Computed values

Within DFT (PBEsol), In3AlN2P2 (space group P3m1) is found to have a DOS near EF (about ±0.2 eV) of 0.141 states/eV per atom.

Within PET-OMat-S (machine-learned potential), Mo3Ag (space group Pm-3m) is found to have a polycrystalline shear modulus in the Voigt-Reuss-Hill approximation of 82.81 GPa, an E_Hill of 218.8 GPa, a C11 of 250.7 GPa, a C12 of 179.9 GPa, a C44 of 144.5 GPa and a Poisson's ratio (Hill) of 0.321.

MgZn5STe5 (space group P3m1) was studied in PET-MAD-S 1.6 (machine-learned potential), where its C44 equals 17.48 GPa, its Poisson's ratio (Hill) equals 0.299, its longitudinal wave speed cL in a polycrystal equals 3.871 km/s, its aggregate shear-wave velocity VS equals 2.072 km/s and its Debye temperature ΘD from the average sound velocity equals 227.6 K.

Sn3GeSi2N8 (space group Pm) ((010) in-plane biaxial strain of +1.6%, no out-of-plane cell relaxation) was studied in DFT (PBE), where its energy difference ΔE with respect to the unstrained lattice equals 7.597 meV atom⁻¹ and its average in-plane normal stress (+ tensile, − compressive) equals 5.501 GPa.